{"formula": "otherwise H-covered Si(001)-2×1", "case": "reaction Ge2H6(g) → GeH3* + GeH3* (dissociative adsorption) at the two atoms of one dimer (bare Si and bare Si), 2.36 nm² cell", "xc": "r2SCAN+rVV10", "remark": "not checked against measurements", "adsorption energy before reaction (negative if bound) [eV]": -0.52, "reaction energy (from the separated reactants to the product) [eV]": -2.68}